Within r2SCAN+rVV10, the reaction O-H* + Ru(tmm)(CO)3 → O-Ru(CO)3(tmm·H)* (Ru(tmm)(CO)3 = tricarbonyl(trimethylenemethane)ruthenium) at a full inhibitor layer of butyltrihydroxysilane (bound by Si(nBu)(OH)3 → SiC4H11O3* + H*; 2.8 per nm²), less one molecule per cell, on SiOCH, modeled as methylated amorphous SiO2 with 2.8 Si-CH3 and 1.4 OH per nm² (in-plane cell area 1.45 nm²) (remark: not checked against measurements; a surface atom is drawn up, over an unknown barrier; one patch of a glass that a learned potential made; the slab may have a lower form) is found to have an E(adsorbed products) − E(separated reactants) of -0.27 eV.

An O atom (neighbours Ga at 1.97 Å (which has 4 O), Ga at 1.99 Å (4 O), Ga at 2.02 Å (4 O), Zn at 2.20 Å (5 O); 2.43 Å from the defect) at an O vacancy (charge +2; the missing O was bonded to 1 Ga and 2 Zn; nearest metals Zn at 1.9 Å, Ga at 2.1 Å, Zn at 2.6 Å, Zn at 2.8 Å and Zn at 3.3 Å) in amorphous form of InGaZnO4 (1 eV line broadening, absolute energy scale set by the measured peak of ZnO) was studied in LAK with a full core hole on r2SCAN geometries (remark: not checked against measurements; a learned potential made the glass), where its X-ray absorption cross-section σ at O K-edge peak 1 of 3 equals 1.49 Mb, its X-ray absorption cross-section σ at the 2nd of 3 O K-edge peaks equals 0.64 Mb and its O K-edge absorption cross section at the 3rd of 3 peaks equals 0.45 Mb.